LAK on r2SCAN geometries gives an In atom (bonded to 5 O at 2.07 to 2.24 Å) in amorphous In-Ga-Zn oxide (In:Ga:Zn = 1:2:1) (defect-free, quenched sample 2) (remark: such values missed their lab check, which had only other elements; a learned potential made the glass) a ¹¹⁵In C_Q of 282 MHz. scalar-relativistic r2SCAN predicts that the silicon–chlorine neutral-atom pair in isolation (minimum-energy electronic state among those found) has a gap from the lowest to the next electron configuration found with the atoms 0.15 Å apart of 0.90 eV, a gap from the lowest to the next electron configuration found with the atoms 0.35 Å apart of 0.37 eV, a gap from the lowest to the next electron configuration found with the atoms 0.5 Å apart of 0.31 eV, a gap from the lowest to the next electron configuration found with the atoms 0.6 Å apart of 0.95 eV, a gap from the lowest to the next electron configuration found with the atoms 0.8 Å apart of 0.60 eV and a gap from the lowest to the next electron configuration found with the atoms 0.9 Å apart of 0.68 eV. DFT (LDA) predicts that a rutile-type TiO2–SiO2 superlattice with (100) interfaces (2 and 2 cation planes in turn, stress-free, space group Pmn21, the ideal rutile cell's axes) (remark: the same calculation in r2SCAN+rVV10 missed its lab check; undoped rutile TiO2 comes out much too soft) has a frequency of the a-polarised soft phonon of 302 cm⁻¹, a soft-mode wavenumber along b of 274 cm⁻¹, a soft phonon frequency for polarization along c of 150 cm⁻¹, a soft-mode fraction of the ionic dielectric constant along a of 0.52, a soft-mode fraction of the ionic dielectric tensor component ε_ion,bb of 0.48 and a proportion of the ionic dielectric response along c arising from the soft phonon of 0.63. r2SCAN-D4//ωB97X-D3(BJ) gives the product-side complex on the gas-phase silylation pathway from InCl3 + SiH4 to In(SiH3)Cl2 + HCl (multiplicity = 1) (remark: not checked against measurements) a H_rel (298 K, separated reactants as zero) of 21.1 kJ/mol. RPBE predicts that Mg at the Σ5 (001) twist grain boundary in fcc Rh (areal solute density 1/0.72 nm⁻²) (remark: the same calculation in r2SCAN missed its lab check) has an E_seg at the most favorable segregation site, relative to a substitutional site in bulk Rh (negative if bound) of -0.44 eV. r2SCAN+rVV10 predicts that a zero-bias junction of w-AlN(0001) with N-terminated HfN(111) on both sides (8 cation layers thick, rock-salt HfN strained to match the film, abrupt interfaces, single domain) (remark: the same calculation in HSE06 missed its lab check) has an electron Schottky barrier height with polarization pointing away from the interface of 1.04 eV, an electron Schottky barrier height with polarization pointing toward the interface of 2.69 eV, a hole injection barrier at the electrode from which the polarization points away of 3.92 eV and a hole barrier Φh at the interface with positive bound polarization charge of 2.27 eV. optB88-vdW//rev-vdW-DF2 gives the reaction Ru(CH2CHCH2)2(cod)* → Ru(CH2CHCH2)(cod)* + CH2CHCH2* on Ru(0001) (cod: 1,5-cyclooctadiene) (remark: this method puts whole depositions too far uphill) a ΔrE for separately adsorbed species of -2.00 eV. rev-vdW-DF2 predicts that Si2 adspecies on the Si-terminated (011) surface of IrSi (cell axes b < a < c) (remark: this method missed its lab check) has a formation energy relative to SiH4(g) and H2(g) of -1.21 eV. ωB97M-V/SMD//B3LYP-D4 with no outer waters predicts that [Zn(NH3)3(H2O)3]²⁺(aq) (geometry: distorted octahedral, multiplicity: 1) has a HOMO energy of -10.969 eV, a LUMO eigenvalue (state may have diffuse character) of 0.494 eV, a continuum solvation energy of -834.3 kJ/mol and a dipole moment (origin at the center of mass) of 4.15 D. r2SCAN+rVV10 gives the reaction Sn* + 4 F* + 3 Hhfac(g) → Sn vacancy + SnF(hfac)3(g) + 3 HF(g) at a top Sn atom (originally bonded to 5 O and 1 F) on fluorinated rutile SnO2(110), with 9.3 F per nm² (1.29 nm² cell) (remark: this method missed its lab check on which materials etch; sensitive to the slab's thickness) an overall reaction energy per removed atom of 5.41 eV. HSE06 on r2SCAN geometries predicts that a Zn atom (neighbours O at 2.02, 2.04, 2.07, 2.11 and 2.13 Å; nearest metal Zn at 2.81 Å; 3.73 Å from the defect) at interstitial H (charge 0; as H on metal; nearest metals Zn at 1.7 Å, In at 2.1 Å, In at 2.5 Å, Zn at 2.9 Å and Zn at 3.0 Å) in amorphous In-Zn-O with In:Zn = 1:2 (remark: a learned potential made the glass; the structure isn't a minimum in HSE06; this form is never the stable one in HSE06) has an atomic s spin population ρs in the PAW sphere of -0.002 electrons, a np↑ − np↓ within the atomic PAW sphere of 0.000 electrons and a l = 2 spin population in the atom's PAW augmentation sphere of 0.004 electrons. r2SCAN+rVV10 gives the band of the torsion of OH bonded to Hf (mixed with the bend of OH bonded to Hf; 2 modes per cell) at the reacting site after the step Mo(CO)6 → Mo(CO)5* + CO on hydroxylated m-HfO2(-111) surface (OH coverage: 2.3 nm⁻² terminal, 2.3 nm⁻² bridging) (simulation cell of 1.3 nm²) (remark: such values missed their lab check in r2SCAN+rVV10; the product may have lower forms; less sure, as it couples to atoms that were held) a harmonic frequency ω of the band's lowest-frequency mode of 564 cm⁻¹ and a maximum harmonic wavenumber among the band's modes of 576 cm⁻¹. HSE06 on r2SCAN geometries predicts that an O atom (bonded to 3 In; 2.87 Å from the defect) at interstitial H (charge -1; as H on metal; nearest metals In at 1.8 Å, In at 2.0 Å, In at 2.5 Å, In at 3.3 Å and In at 3.7 Å) in amorphous-phase In2O3 (remark: such values missed their lab check; a learned potential made the glass; usually not the lowest form at this charge) has a nuclear quadrupole coupling constant C_Q of ¹⁷O of 5.71 MHz. ωB97M-V//ωB97X-D3(BJ) predicts that gaseous Zr(NHMe)4 (name: tetrakis(methylamido)zirconium) has a proportion of N 2p character in the vertically ionised molecular orbital of 82 %, a proportion of H 1s character in the vertically ionised molecular orbital of 10 %, a proportion of Zr 4d character in the vertically ionised molecular orbital of 4 % and a r_rms (ionized orbital, vertical ionization) of 2.0 angstrom. PBEsol + transition-state theory with r2SCAN vibrations predicts that the Ta adatom on Si/Ta-terminated C40 TaSi2(11-20) (ideal cut, lowest-energy termination) (remark: the same calculation in r2SCAN missed its lab check on pure metals' adatoms; a lower path may exist; this ideal face wouldn't be stable in equilibrium) has a log10 D of the defect itself, not weighted by its concentration, in cm²/s at 300 °C across [001] of -27.1, a log10 of the mass-transfer surface diffusivity δs·Ds in cm^3/s across [001] at 100 °C, stoichiometric composition of -62.7, a log10 of the mass-transfer surface diffusivity δs·Ds in cm^3/s across [001] at 300 °C, stoichiometric composition of -43.9 and a log10 of the mass-transfer surface diffusivity δs·Ds in cm^3/s across [001] at 400 °C, stoichiometric composition of -38.7. scalar-relativistic MP2 predicts that the chlorine–tantalum neutral-atom pair in isolation (pair energy minus the sum of the isolated-atom energies, lowest state found) (remark: not checked against measurements) has a two-body interaction energy at 0.4 Å separation of 3351.8 eV, a two-body interaction energy at 0.45 Å separation of 2358.2 eV, a two-body interaction energy at 0.5 Å separation of 1685.7 eV, a two-body interaction energy at 0.6 Å separation of 919.3 eV, a two-body interaction energy at 0.7 Å separation of 541.9 eV and a two-body interaction energy at 0.8 Å separation of 331.2 eV. LAK on r2SCAN geometries gives an O atom (bonded to 1 In, 1 Ga and 1 Zn; 2.74 Å from the defect) at an O vacancy holding one H (charge +1; as H on metal; the missing O was bonded to 1 In, 1 Ga and 1 Zn; nearest metals Ga at 2.0 Å, Zn at 2.0 Å, In at 2.5 Å, Zn at 3.2 Å and In at 3.4 Å) in amorphous-phase InGaZnO4 (remark: such values missed their lab check; a learned potential made the glass) a nuclear quadrupole coupling constant C_Q of ¹⁷O of 4.93 MHz. DFT-PBEsol predicts that polar orthorhombic (Pca21) HfO2 with Al on 6.25% of the cation sites and compensating vacancies on 1.56% of the O sites (clamped to the polar phase's (001) plane at -1% biaxial strain, in its own lowest orientation, one quasi-random Hf30Al2O63 cell) (remark: not checked against measurements) has a theoretical band-gap energy (counting any defect levels) of 3.81 eV. r2SCAN+rVV10 predicts that a freestanding Hf0.5Zr0.5O2 membrane with (111) faces and 5 cation layers, derived from the monoclinic P21/c polymorph (alternating Hf/Zr layers, coverage of 3 HCl per 49 Å² surface cell on each side) (remark: not checked against measurements; sensitive to the arrangement of H) has an avg. O bond length (O CN = 4, lower-E_vac side) of 2.17 angstrom, a mean Bader partial charge of O with cation coordination number 4 at the lower-vacuum-level termination of -1.33 e, an average bond length of 2-fold cation-coordinated OH at the termination with the lower vacuum level of 2.18 angstrom, a mean q_Bader of OH bound to 2 cations (face with lower E_vac) of -0.69 e, an average bond length of H2O bonded to 1 cation on the surface with the lower vacuum level of 2.19 angstrom and an average net Bader charge of H2O with 1 cation neighbor at the lower-vacuum-level surface of 0.03 e. harmonic transition-state theory on r2SCAN+rVV10//rev-vdW-DF2 predicts that Al(N(CH3)2)3(ad) + ScI3(ad) → Al(N(CH3)2)3I(ad) + ScI2(ad) on Al3Sc(111) (Al/Sc-terminated) (remark: the same calculation in rev-vdW-DF2 missed its lab check on barriers) has a log10 k_fwd (s⁻¹ per site, unit coverages) at 200 °C of -1.8, a log10 k_fwd (s⁻¹ per site, unit coverages) at 300 °C of 0.6, a log10 k_fwd (s⁻¹ per site, unit coverages) at 400 °C of 2.2 and a log10 kb (s⁻¹ per site, unit coverages) at 300 °C of 12.0. rev-vdW-DF2//r2SCAN+rVV10 gives Si(nPr)Cl3 adsorbed on bare monoclinic WO3(001) (coverage 0.92 per nm², reacted: split into SiC3H7Cl2 (on O and W) and Cl (on W), 1 Si-Cl bond opened) (remark: not checked against measurements; other products may be lower) a reactive adsorption energy relative to the gas-phase molecule (negative = exothermic) of -1.00 eV. RPBE//r2SCAN+rVV10 gives the reaction Al(CH3)3(g) → Al(CH3)2* + CH3* (dissociative adsorption) at two neighbouring top atoms (bare C and bare C) on 4H-SiC(000-1) that is otherwise covered with H (surface supercell of 0.98 nm²) (remark: not checked against measurements) a precursor-state adsorption energy before reaction (negative = bound) of -0.03 eV and a product energy referenced to the separated reactants of -2.92 eV. r2SCAN+rVV10 predicts that regular Al-O bond near the a-Al2O3/a-In3GaZn2O8 interface (2.8 Å into the amorphous Al2O3 from interface 2, total charge 0, reaction: among the atoms of Al-O + HF, a step that breaks O-Al, Al-O, Al-O and O-H and forms Al-O, Al-O and O-H) (remark: one path at one site in one model; an end point may not be fully relaxed; not checked against measurements) has a reaction energy, ΔE of -0.38 eV. ωB97X-D3(BJ) gives the gas-phase ligand exchange Si(CH3)3(N(CH3)2) + Al(CH3)3 → Si(CH3)4 + Al(N(CH3)2)(CH3)2 a ΔS‡(298 K, 1 bar) relative to separated reactants on the singlet surface of -238.1 J/(mol K) and a zero-point vibrational energy contribution to the enthalpy of activation from separated reactants along the singlet path of 16.7 kJ/mol.